We ran r2SCAN+rVV10 on the band of the Si-O stretch of OH bonded to Si (mixed with the motion of the slab's own bonds; the lower in wavenumber of 2 such; one mode per cell) at the reacting site before the step O-H* + O-HfI3* → (O)2HfI2* + HI (earlier: HfI4 binds at O-H and loses I as HI) on amorphous SiO2 with 4.1 OH per nm² (1.5 nm² cell) (remark: such values missed their lab check in r2SCAN+rVV10; one small patch, and a learned potential made the glass) and found that its harmonic vibrational wavenumber ν̃ is 980 cm-1 and its harmonic band position after H → D exchange is 957 cm-1.